Calculated properties

compound	space group	method	remark	incompressibility [GPa]
Rb6Tl3AsP2	C2, No. 5	r2SCAN	-	16
Ti4WGe3	I4/mcm, No. 140	PBEsol	-	167
Ag7Cu3	P4/mmm	MACE-MPA-0 (machine-learned potential)	-	90
MgCdZnSe3	P63mc	MACE-MPA-0 (machine-learned potential)	-	46
Zr3N	R-3c	PBEsol	-	142
CdHg3Te4	I-42m, No. 121	r2SCAN	-	40
GeTe2	I-42d, No. 122	MACE-MPA-0 (machine-learned potential)	doubtful: it relaxed to a cell whose proportions differ from the given one's by over 8%	15
LaTaN2O	Pbcm	PBEsol	-	217